First-principles data

## AgAu3S2 (C2/m)
DFT (PBE) results
⟨d⟩ from the Ag site to its 9 NNs: 3.077 Å